Computed values

When a neutral B interstitial in Ca3Ir4Ge4 (space group I-43m) (33-atom cell, from the pure elements) is calculated with HSE06 (remark: doubtful: it includes the strain energy of another functional's geometry), the energy of formation is 0.70 eV.

When a neutral Si vacancy (site 2 of 9) in Ge5 Si9 Sn2 (space group P1, #1) (32-atom supercell, referenced to the pure elements) is calculated with optB88-vdW (remark: doubtful: it includes the strain energy of another functional's geometry), the energy of formation is 1.08 eV.

When a neutral Cu vacancy (site 3 of 5) in Cu10 In1 La1 (space group Pmmm, #47) (24-atom supercell, referenced to the pure elements) is calculated with PET-OMat-S (machine-learned potential), the energy of formation is 0.68 eV.

When a neutral Pb vacancy (site 1 of 3) in Pb4 S3 Te1 (space group Amm2, #38) (32-atom supercell, referenced to the pure elements) is calculated with AM05 (remark: doubtful: it includes the strain energy of another functional's geometry), the energy of formation is 2.21 eV.

We ran PBEsol on a neutral Cu vacancy (site 1 of 3) in η2-AlCu (space group C2/m) (30-atom cell, Al-rich) and found that its energy of formation is 0.61 eV.

When a neutral Ti vacancy in O1 Ti1 Zr3 (space group Pm$\bar{3}$m, #221) (35-atom supercell, referenced to the pure elements) is calculated with LDA (remark: doubtful: it includes the strain energy of another functional's geometry), the energy of formation is 2.58 eV.

We ran HSE06 on a neutral Ge vacancy in Ge1 Si7 (space group Pmn2$_{1}$, #31) (in the silicon-rich limit, using a cell of 32 atoms) (remark: doubtful: it includes the strain energy of another functional's geometry) and found that its energy of formation is 3.84 eV.

We ran r2SCAN+SOC on the neutral F self-interstitial in Cd1 F6 Li1 Rb2 (space group Fm$\bar{3}$m, #225) (40-atom supercell, referenced to the pure elements) (remark: doubtful: it includes the strain energy of another functional's geometry) and found that its energy of formation is 0.65 eV.